DFT results

crystal; symmetry; system; method; result
MnCo5Ga2; I4/mmm; +2% biaxial strain in the (110) plane, other dimensions held; r²SCAN; "D(E) averaged from about 0.2 eV below to about 0.2 eV above E_F 0.350 states/eV per atom; spin polarisation near the Fermi level 12.62 %; largest atomic spin magnetic moment 3.365 μ_B"
TaMo2S4; C2/m; on the lattice of VMo2S4; GGA-PBEsol; D(E) averaged from about 0.2 eV below to about 0.2 eV above E_F 0.480 states/eV per atom